First-principles data

At the r2SCAN level, PrPdSi (P2$_{1}$/c) shows an elastic constant (C11) of 154 GPa, an elastic constant (C12) of 71.8 GPa, an elastic constant (C13) of 71.3 GPa, an elastic constant (C22) of 153 GPa, an elastic constant (C23) of 78.4 GPa and an elastic constant (C33) of 169 GPa. According to r2SCAN, alpha-AgVO3 (C2/c) has an elastic constant (C44) of 8.0 GPa, an elastic constant (C55) of 11.8 GPa, an elastic constant (C66) of 11.7 GPa, an elastic constant (C15) of 4.8 GPa, an elastic constant (C25) of 4.1 GPa and an elastic constant (C35) of 10.1 GPa. At the r2SCAN level, Tm$_{3}$Co$_{2}$Ge$_{4}$ (C2/m) shows an elastic constant (C11) of 165 GPa, an elastic constant (C12) of 91.0 GPa, an elastic constant (C13) of 43.3 GPa, an elastic constant (C22) of 194 GPa, an elastic constant (C23) of 45.1 GPa and an elastic constant (C33) of 224 GPa. At the r2SCAN level, Y$_{6}$Ni$_{2}$N (P2$_{1}$/c) shows an elastic constant (C44) of 36.0 GPa, an elastic constant (C55) of 24.3 GPa, an elastic constant (C66) of 25.1 GPa, an elastic constant (C15) of -1.9 GPa, an elastic constant (C25) of -1.3 GPa and an elastic constant (C35) of -3.3 GPa. According to r2SCAN, La$_{2}$ZrRh$_{4}$Sb$_{3}$ (P$\bar{4}$m2) has an elastic constant (C11) of 155 GPa, an elastic constant (C12) of 66.1 GPa, an elastic constant (C13) of 112 GPa, an elastic constant (C33) of 158 GPa, an elastic constant (C44) of 25.8 GPa and an elastic constant (C66) of 40.1 GPa. According to r2SCAN, SnB$_{4}$S$_{7}$ (Pmn2$_{1}$) has an elastic constant (C44) of 42.0 GPa, an elastic constant (C55) of 51.0 GPa and an elastic constant (C66) of 59.1 GPa. According to r2SCAN, ordered Hf$_{0.25}$Zr$_{0.75}$O$_{2}$ (P$\bar{1}$) has an elastic constant (C11) of 326 GPa, an elastic constant (C12) of 90.5 GPa, an elastic constant (C13) of 176 GPa, an elastic constant (C22) of 257 GPa, an elastic constant (C23) of 166 GPa and an elastic constant (C33) of 406 GPa. According to r2SCAN, Gd(SO$_{4}$)F (gadolinium fluoride sulfate) (Pnma) has an elastic constant (C44) of 22.2 GPa, an elastic constant (C55) of 57.8 GPa and an elastic constant (C66) of 11.9 GPa.